compound	system	method	remark	Mo 3d5/2 core-level binding energy (CLBE, Fermi-level reference, aligned to one measured peak) [eV]	ΔBE(Mo 3d5/2) vs. the substrate peak [eV]	Mo 3d5/2 CLS in the initial-state approximation, relative to the substrate peak [eV]	final-state component of the Mo 3d5/2 CLS (referenced to the substrate line) [eV]
bare Mo(110)	surface Mo atom (bonded to 10 Mo, and to 2 C and N of the adsorbate; level with the adsorbate-free surface's top heavy atom) beside intact adsorbed imidazole, coverage 0.89 per nm²	r2SCAN ΔSCF on r2SCAN+rVV10 geometries	its lab check passed, but had no case like this	227.65	-0.25	-0.25	0.00